First-principles data

* monoclinic hafnium dioxide, Sr-Mg pair (SrHf–MgHf): HSE06 (remark: the host may rearrange around Mg_Hf–Sr_Hf(+1); a lower state of Mg_Hf–Sr_Hf(+1) may be missing; the host may rearrange around Mg_Hf(+1); the host may rearrange around Sr_Hf(0)) binding energy (positive if bound) for (Mg_Hf–Sr_Hf)¹⁺ formed from Mg_Hf¹⁺ + Sr_Hf⁰ 1.40 eV